Simulation summary

Q: What does r2SCAN give for zinc-blende CdS (under uniaxial strain of +1.5% in the [111] direction)?
A: The energy relative to the unstrained cell is 1.092 meV/atom and the uniaxial stress, positive in tension is 1.044 GPa.

Q: What does r2SCAN+SOC give for Bi2WO6 (Aea2) (-2.25% uniaxial strain along [010])?
A: The energy relative to the unstrained cell is 1.750 meV/atom and the uniaxial stress, positive in tension is -1.791 GPa.

Task: estimate the GAM result for Al4N3P (Cm) (+1.5% shear strain between [010] and [100]).
Answer: energy relative to the unstrained cell 0.807 meV/atom and shear stress 1.349 GPa

Q: What does PBEsol give for YAlO3 (Pnma) (-2.4% biaxial strain in the (001) plane, other dimensions held)?
A: The energy relative to the unstrained cell is 17.66 meV/atom and the mean in-plane stress, positive in tension is -12.24 GPa.

Q: What does GFN1-xTB (tight binding) give for Al3P2As (I-4m2, no. 119) (biaxially strained by +1% in the (001) plane)?
A: The energy relative to the unstrained cell is 1.250 meV/atom and the mean in-plane stress, positive in tension is 0.915 GPa.

Task: estimate the HSE06 result for HfZrMn4 (F-43m, no. 216) (uniaxially strained by +1% along [110], zero transverse strain) (remark: doubtful).
Answer: energy relative to the unstrained cell 1.040 meV/atom and uniaxial stress, positive in tension 1.758 GPa

Q: What does PBEsol give for SrNiF6 (R-3m, no. 166) (biaxially strained by -4.5% in the (11-20) plane) (remark: doubtful: two programs disagree under PBEsol)?
A: The energy relative to the unstrained cell is 21.59 meV/atom.

Q: What does r2SCAN give for RbK2TlBr4 (P2/m) (+2.4% biaxial strain in the (001) plane)?
A: The energy relative to the unstrained cell is 2.410 meV/atom and the mean in-plane stress, positive in tension is 0.419 GPa.